Simulation summary

Calculations on the reaction AlCpI2* → AlCpI* + I* on Al-terminated NiAl(100) with RPBE//rev-vdW-DF2 (remark: an adsorbate's ring lies on the surface, and has nearly left its metal) yield a forward barrier Ea,fwd, referenced to the adsorbed reactant of 0.09 eV.

With r2SCAN meta-GGA, we obtain for Si (Fd-3m) with Mn on 3.12% of the Si sites (1.5×10²¹ cm⁻³) (periodic array of neutral dopants, at the undoped r2SCAN lattice) a mean linear eigenstrain of the cell of 0.175 % and a ratio of linear lattice strain to dopant concentration, ε/N of 1.13 Å^3.

With r2SCAN+rVV10, we obtain for an O atom (in a molecule with no bond to the surface; bonded to C and Si; accepting 2 H bonds from O) of intact adsorbed SiMe3(OEt) on Si(100)-(2×1), with one OH and one H on each dimer, and every OH on the same side of the row (coverage 0.85 per nm²) (remark: the surface is metastable, as it has a lower form) a bonded O–C distance of 1.44 angstrom, a bonded O–Si distance of 1.69 angstrom, a d_min(H···A) for H-bonds accepted from O of 1.76 angstrom and a z coordinate relative to the highest non-hydrogen atom of the slab without adsorbate of 1.8 angstrom.

With r2SCAN meta-GGA, we obtain for an O atom (bonded to 1 In, 1 Ga and 2 Zn; 3.49 Å from the defect) at interstitial H (charge -1; as a hydroxyl; nearest metals Ga at 2.4 Å, Ga at 2.5 Å, In at 2.6 Å, In at 2.7 Å and Zn at 3.2 Å) in amorphous mixed oxide of indium, gallium and zinc in the atomic proportions 3:1:2 (remark: not checked against measurements; a learned potential made the glass; it may ionize in a larger cell; metals trap two of the electrons, and in HSE06 such forms are almost never as stable as charge +1; without the cell's charged background, about 0.2 eV higher per unit of positive charge; with the core hole its sign may differ) an O 1s binding energy shift in the initial-state approximation, relative to the O mean in the pristine film of 0.07 eV and an O 1s binding energy shift without final-state effects, relative to the same atom in the absence of the defect of -0.07 eV.

Calculations on the transition state of the gas-phase protolysis PtH(CH3)(cod) + H2 → PtH2(cod) + CH4 (singlet path, step 2 of 2; cod: 1,5-cyclooctadiene) with ωB97X-D3(BJ) yield an imaginary frequency ν‡ (absolute value) of 952 cm-1, a r(Pt–H) for the extra bond linking the two reactants of 1.61 angstrom, a MBO of the extra Pt–H bond between the two reactants of 0.57 and a Hirshfeld charge of the first reactant fragment of 0.10 e.

Calculations on the band of the bend of CH bonded to two C and Rh (the 5th highest in wavenumber of 6 such; 2 modes per cell) at the reacting site after the step RuCp2 → Ru(C5H5)* + C5H5* on bare Rh(111) (1.0 nm² cell) with rev-vdW-DF2 (remark: such values missed their lab check in r2SCAN+rVV10; the product may have lower forms) yield a harmonic vibrational frequency (intensity-weighted average) of 865 cm-1.

Calculations on an O atom (bonded to 2 In and 2 Zn; 2.59 Å from the defect) at an O vacancy with one H 2.9 Å away (charge -1; as H on metal; the missing O was bonded to 1 In and 2 Ga; the metals nearest to the vacant site are Ga at 1.4 Å, Ga at 1.6 Å, In at 2.2 Å, Ga at 2.8 Å and Ga at 3.5 Å) in amorphous In-Ga-Zn oxide (In:Ga:Zn = 2:3:1) with HSE06 on r2SCAN geometries (remark: such values missed their lab check; a learned potential made the glass; metals trap two of the electrons, and in HSE06 such forms are almost never as stable as charge +1) yield an electric quadrupole coupling constant C_Q of the O-17 nucleus of 1.17 MHz.

With r2SCAN+rVV10, we obtain for an isolated slab with 6 metal-atom layers built from bulk P42/nmc HfO2 in the (101) orientation (indexed on a 3.6 × 3.6 × 5.2 Å cell, bare, doped with 2 In for Hf and 1 O vacancy per 45 Å² cell, dopants in the middle layers) (remark: not checked against measurements; the doped film is only metastable; includes a rearrangement of a face) an E_sol(In) per In, bixbyite In2O3 absorbed, monoclinic HfO2 expelled of 0.544 eV per In and a magnitude of the dopant-induced change in the vacuum potential step across the slab of 0.26 eV.

Calculations on BaZrO3 perovskite (2 Y_Zr + 1 O vacancy per 8 f.u.) (lowest arrangement found, stress-free, space group Pmm2, pseudocubic axes a ≤ b ≤ c) with DFT-LDA (remark: not checked against measurements) yield a cell length a of 4.145 angstrom, a cell parameter along the b axis of 4.174 angstrom, a c-axis length of 4.201 angstrom, a formula unit volume Vfu of 72.69 Å^3 and an average M–X–M angle between connected octahedra of 166.9 deg.

With ωB97M-V without VV10//ωB97X-D3(BJ), we obtain for gaseous SbCl2(NEt2) (name: dichloro(diethylamido)antimony) (remark: not checked against measurements) a mean static electronic polarizability ⟨α⟩ of 18.9 Å^3.

Calculations on a C atom (bonded to 3 H and N; one of 4 alike) of intact adsorbed Mo(NtBu)2(NMe2)2 on Ru(0001)-p(2×2)-O (θ = 1/4, hcp sites) (coverage 0.57 per nm²) with PBEsol ΔSCF on r2SCAN+rVV10 geometries (remark: its lab check passed, but had no case like this) yield an EB(C 1s) (EF = 0, calibrated to one experimental line) of 284.71 eV.

With r2SCAN+rVV10, we obtain for the reaction Zr* + 4 F* + 4 Sn(acac)2(g) → Zr vacancy + Zr(acac)4(g) + 4 SnF(acac)(g) at a top Zr atom (originally bonded to 6 F) on amorphous ZrF4 (1.39 nm² cell) (remark: this method missed its lab check on which materials etch; one site of one small amorphous model) an overall reaction energy per atom removed of 2.13 eV.